crystal; space group; case; method; remark; result
ZrMoN2; P-3m1; under biaxial strain of +1.5% in the (0001) plane; GGA-PBE; -; "elastic strain energy 7.563 meV/atom; mean in-plane stress (negative in compression) 6.987 GPa"
SnSiO4; P2_1; under biaxial strain of -1.5% in the (010) plane; PET-MAD-S 1.6 (machine-learned potential); -; "elastic strain energy 1.218 meV/atom; mean in-plane stress (negative in compression) -0.912 GPa"
dinickel germanide (Ni2Ge); P6_3/mmc; +3% uniaxial deformation along [0001], cell otherwise fixed; PET-OMAD-S (machine-learned potential); -; "elastic strain energy 8.256 meV/atom; uniaxial stress (tension positive) 7.417 GPa"
MgZn5O6; Cm; -2% uniaxial strain parallel to [100]; rigid-ion Morse (force field); -; "elastic strain energy 1.368 meV/atom; uniaxial stress (tension positive) -1.810 GPa"
indium(II) telluride (InTe); P6_3/mmc; (0001) in-plane biaxial strain of -3.6%, no out-of-plane cell relaxation; PET-OMAD-S+D3(BJ) (machine-learned potential); -; "elastic strain energy 20.46 meV/atom; mean in-plane stress (negative in compression) -3.031 GPa"
Pt4GeSi3; Cmc21; -1% biaxial strain in the (001) plane; PET-OMAD-S (machine-learned potential); -; "elastic strain energy 1.999 meV/atom; mean in-plane stress (negative in compression) -2.194 GPa"
Ba2LaTaO6; R-3; -2.25% uniaxial strain along [0001], other dimensions held; GGA-PBE; -; "elastic strain energy 4.994 meV/atom; uniaxial stress (tension positive) -4.088 GPa"
Al3PAs2; Imm2; -1% uniaxial strain along [100]; GGA-PBE; -; "elastic strain energy 0.821 meV/atom; uniaxial stress (tension positive) -1.138 GPa"
Sn5Ge4Si; Cm; +1% uniaxial strain parallel to [010]; GFN1-xTB (tight binding); -; "elastic strain energy 0.535 meV/atom; uniaxial stress (tension positive) 0.551 GPa"
W3MoS8; P-6m2; +1% uniaxial strain along [1-100]; CHGNet 0.3.0+D3(BJ) (machine-learned potential); -; "elastic strain energy 0.648 meV/atom; uniaxial stress (tension positive) 1.194 GPa"
CdTeMoO6; -; sheet, +0.5% biaxial strain in its plane; DFT-LDA; -; "elastic strain energy 0.282 meV/atom; average in-plane stress (tensile positive) 0.853 N/m"
Li2O; Fm-3m; +2% biaxial strain in the (111) plane; PET-MAD-S 1.6 (machine-learned potential); -; "elastic strain energy 4.041 meV/atom; mean in-plane stress (negative in compression) 3.941 GPa"
W4Se5Te3; P3m1; under biaxial strain of -1.5% in the (0001) plane; PET-MAD-S 1.6+D3(BJ) (machine-learned potential); -; "elastic strain energy 5.964 meV/atom; mean in-plane stress (negative in compression) -2.944 GPa"
PtZnSeTe; P4/mmm; -2.4% uniaxial strain parallel to [110]; PET-MAD-S 1.6 (machine-learned potential); -; "elastic strain energy 6.830 meV/atom; uniaxial stress (tension positive) -4.595 GPa"
Mo2SSe2Te; P3m1; [11-20]–[0001] shear strain: +6.75%; DFT-LDA; -; "elastic strain energy 5.138 meV/atom; shear stress τ 1.060 GPa"
Fe3PtNi3; R3m; (0001) in-plane biaxial strain of +2.4%, no out-of-plane cell relaxation; EAM (force field); -; "elastic strain energy 13.93 meV/atom; mean in-plane stress (negative in compression) 7.412 GPa"
BaSnNb2O6; P4/mmm; under biaxial strain of -1% in the (001) plane; GGA-PBEsol; doubtful; elastic strain energy 3.703 meV/atom
InAl5N6; Cm; -1% uniaxial strain along [100]; GGA-PBEsol; -; "elastic strain energy 1.015 meV/atom; uniaxial stress (tension positive) -2.802 GPa"
SnGe2O6; C2; under biaxial strain of -1.2% in the (001) plane; PET-OMat-S (machine-learned potential); -; "elastic strain energy 0.771 meV/atom; mean in-plane stress (negative in compression) -0.655 GPa"
Ga8P7Sb; Cm; +3% uniaxial strain along [010]; GFN1-xTB (tight binding); -; "elastic strain energy 5.892 meV/atom; uniaxial stress (tension positive) 2.665 GPa"
SnGe2Si2; Cm; under biaxial strain of -3% in the (100) plane; GFN1-xTB (tight binding); -; "elastic strain energy 17.51 meV/atom; mean in-plane stress (negative in compression) -3.316 GPa"
Ni3Sn2Sb2; Cm; under biaxial strain of +3% in the (001) plane; MACE-MPA-0 (machine-learned potential); -; "elastic strain energy 14.00 meV/atom; mean in-plane stress (negative in compression) 3.863 GPa"
TaNbRu6; P4/mmm; under biaxial strain of -0.8% in the (001) plane; PET-MAD-S 1.6 (machine-learned potential); -; "elastic strain energy 1.053 meV/atom; mean in-plane stress (negative in compression) -1.457 GPa"
CrTiCN; Cm; +1.2% uniaxial strain parallel to [010]; PET-OMat-S (machine-learned potential); -; "elastic strain energy 1.211 meV/atom; uniaxial stress (tension positive) 3.527 GPa"
Nb3Al5; Pmmm; +1.5% biaxial strain in the (001) plane, other dimensions held; GGA-PBEsol; doubtful; elastic strain energy 6.584 meV/atom
zinc-blende InP; F-43m; -2.25% uniaxial strain along [110]; optB88-vdW; -; "elastic strain energy 3.502 meV/atom; uniaxial stress (tension positive) -1.883 GPa"
rock-salt lead monoselenide; -; (111) in-plane biaxial strain of +2%, no out-of-plane cell relaxation; PET-OMAD-S (machine-learned potential); -; "elastic strain energy 6.980 meV/atom; mean in-plane stress (negative in compression) 1.885 GPa"
zinc-blende GaAs; F-43m; +1% biaxial strain in the (110) plane; GGA-PBEsol; -; "elastic strain energy 1.934 meV/atom; mean in-plane stress (negative in compression) 1.476 GPa"
Ba4PbTi5O15; P4/mmm; (001) in-plane biaxial strain of +2.25%, no out-of-plane cell relaxation; GGA-PBE; -; "elastic strain energy 14.22 meV/atom; mean in-plane stress (negative in compression) 7.624 GPa"
Al3InN4; Cm; +0.75% uniaxial strain parallel to [010]; r²SCAN; -; "elastic strain energy 0.537 meV/atom; uniaxial stress (tension positive) 2.098 GPa"
Zn3S2Se; Cm; -2.4% uniaxial deformation along [100], cell otherwise fixed; PET-MAD-S 1.6 (machine-learned potential); -; "elastic strain energy 4.617 meV/atom; uniaxial stress (tension positive) -2.999 GPa"
Ti2CuAl3; Cm; under biaxial strain of -0.75% in the (010) plane; MACE-MPA-0 (machine-learned potential); -; "elastic strain energy 0.803 meV/atom; mean in-plane stress (negative in compression) -1.136 GPa"